Within HSE12, Sc3MoRu4 in P4/mmm is found to have a density of states within about 0.2 eV of the Fermi level of 0.305 states/eV per atom.
Within AM05, Ta2VMo in Fm-3m is found to have a density of states within about 0.2 eV of the Fermi level of 1.228 states/eV per atom and a mean Fermi velocity of 5.095 10⁵ m/s.
Mg4RhCd in P4/mmm was studied in r2SCAN+SOC, where its density of states within about 0.2 eV of the Fermi level equals 0.295 states/eV per atom.
CoSnSb in F-43m was studied in r²SCAN, where its density of states within about 0.2 eV of the Fermi level equals 0.480 states/eV per atom and its mean Fermi velocity equals 4.749 10⁵ m/s.
Sc2ZrPdCu2Al3 in Amm2 was studied in HSE06 (remark: doubtful: it relaxed to a cell whose proportions differ from the given one's by over 8%), where its density of states within about 0.2 eV of the Fermi level equals 0.373 states/eV per atom.
Within PBEsol, Cu4SiP in R-3m is found to have a density of states within about 0.2 eV of the Fermi level of 0.373 states/eV per atom, a shear modulus (Hill average) of 42.15 GPa, a Young's modulus (Hill average) of 114.7 GPa, an elastic constant C11 of 195.9 GPa, an elastic constant C12 of 114.8 GPa and an elastic constant C13 of 99.60 GPa.
AuNiIn in F-43m was studied in HSE06, where its density of states within about 0.2 eV of the Fermi level equals 0.449 states/eV per atom and its mean Fermi velocity equals 9.341 10⁵ m/s.
Sc3Bi2 in R-3m was studied in HSE06, where its density of states within about 0.2 eV of the Fermi level equals 0.825 states/eV per atom.
Within WC, Mn2B2Si in Cmmm (under biaxial strain of -1.6% in the (001) plane) is found to have a density of states within about 0.2 eV of the Fermi level of 0.512 states/eV per atom.
Ta2W2Re in I4mm was studied in AM05, where its density of states within about 0.2 eV of the Fermi level equals 0.347 states/eV per atom.
Within WC, Ti6RhTe2 in P-62m is found to have a density of states within about 0.2 eV of the Fermi level of 0.881 states/eV per atom.
Within r2SCAN+rVV10, VNi5 in C2/m (under uniaxial strain of +1.5% in the [001] direction) is found to have a density of states within about 0.2 eV of the Fermi level of 0.982 states/eV per atom, an energy relative to the unstrained cell of 1.804 meV/atom and a uniaxial stress, positive in tension of 3.555 GPa.
Within r²SCAN, Y2PdCuAl4 in Amm2 is found to have a density of states within about 0.2 eV of the Fermi level of 0.266 states/eV per atom.
TaNb3BiN3 in Cm was studied in optB88-vdW, where its density of states within about 0.2 eV of the Fermi level equals 0.353 states/eV per atom.
Within HSE06, Sc2ZrGaC in P4/mmm is found to have a density of states within about 0.2 eV of the Fermi level of 0.305 states/eV per atom.
Within TM, HfRuCuSi2 in I-4m2 (under biaxial strain of +2.25% in the (001) plane) is found to have a density of states within about 0.2 eV of the Fermi level of 0.641 states/eV per atom, an energy relative to the unstrained cell of 10.08 meV/atom and a mean in-plane stress, positive in tension of 5.192 GPa.
Within BLYP, SrRuIrSe6 in P312 (remark: doubtful: it relaxed to a cell whose proportions differ from the given one's by over 8%) is found to have a density of states within about 0.2 eV of the Fermi level of 0.767 states/eV per atom.
hcp Au in P63/mmc was studied in BLYP, where its density of states within about 0.2 eV of the Fermi level equals 0.298 states/eV per atom.
Within r2SCAN-L, Au2Al3 in P-3m1 is found to have a density of states within about 0.2 eV of the Fermi level of 0.284 states/eV per atom.
rock-salt zirconium carbide (under biaxial strain of +3% in the (110) plane) was studied in PBEsol, where its density of states within about 0.2 eV of the Fermi level equals 0.156 states/eV per atom, its mean Fermi velocity equals 5.472 10⁵ m/s, its energy relative to the unstrained cell equals 34.63 meV/atom and its mean in-plane stress, positive in tension equals 13.85 GPa.
NbTiCN in P2/m (fixed VTiCN cell) was studied in PBEsol, where its density of states within about 0.2 eV of the Fermi level equals 0.291 states/eV per atom.
Hf4O in Pm-3m was studied in sX-LDA, where its density of states within about 0.2 eV of the Fermi level equals 0.624 states/eV per atom.
Within PBEsol, V2Sn in I4/mmm (at 6 GPa) is found to have a density of states within about 0.2 eV of the Fermi level of 0.663 states/eV per atom and a mean Fermi velocity of 3.307 10⁵ m/s.
Within r²SCAN, HfTaNi4Si4 in Cmmm (at 10 GPa) is found to have a density of states within about 0.2 eV of the Fermi level of 0.507 states/eV per atom.
Within PBEsol, TiHf2NbC2 in Pm is found to have a density of states within about 0.2 eV of the Fermi level of 0.586 states/eV per atom, a shear modulus (Hill average) of 66.20 GPa, a Young's modulus (Hill average) of 174.9 GPa, a Drude plasma energy (mean over directions) of 3.680 eV, a resistivity times mean free path, ρλ (mean over directions) of 13.56 10⁻¹⁶ Ω m² and a Poisson's ratio (Hill average) of 0.321.
Within rev-vdW-DF2, SrCaPt2Al in Imm2 is found to have a density of states within about 0.2 eV of the Fermi level of 0.396 states/eV per atom.
NbNiSi2 in P4/nmm was studied in HSE06, where its density of states within about 0.2 eV of the Fermi level equals 0.259 states/eV per atom, its spin polarisation near the Fermi level equals -16.73 %, its shear modulus (Hill average) equals 131.4 GPa, its Young's modulus (Hill average) equals 320.3 GPa, its elastic constant C11 equals 333.1 GPa and its elastic constant C12 equals 134.3 GPa.
TiAgAu in I4mm (fixed TiPtAu cell) was studied in r²SCAN, where its density of states within about 0.2 eV of the Fermi level equals 0.426 states/eV per atom, its mean Fermi velocity equals 3.676 10⁵ m/s, its spin polarisation near the Fermi level equals 41.57 % and its largest spin moment on one atom equals 0.458 μB.
RuCu2Al in Pmmm was studied in PBEsol, where its density of states within about 0.2 eV of the Fermi level equals 0.356 states/eV per atom, its mean Fermi velocity equals 4.970 10⁵ m/s, its shear modulus (Hill average) equals 77.33 GPa, its Young's modulus (Hill average) equals 204.4 GPa, its Drude plasma energy (mean over directions) equals 4.837 eV and its resistivity times mean free path, ρλ (mean over directions) equals 13.23 10⁻¹⁶ Ω m².
Within PBEsol, Ag2PdSn in Amm2 is found to have a density of states within about 0.2 eV of the Fermi level of 0.390 states/eV per atom, a mean Fermi velocity of 7.848 10⁵ m/s, a Drude plasma energy (mean over directions) of 6.268 eV and a resistivity times mean free path, ρλ (mean over directions) of 10.85 10⁻¹⁶ Ω m².
Within r2SCAN+rVV10, ordered Zr0.5Hf0.5S1.5Te0.5 in P3m1 is found to have a density of states within about 0.2 eV of the Fermi level of 0.223 states/eV per atom.
V2SbS in R3m was studied in optB86b-vdW, where its density of states within about 0.2 eV of the Fermi level equals 1.195 states/eV per atom and its mean Fermi velocity equals 2.306 10⁵ m/s.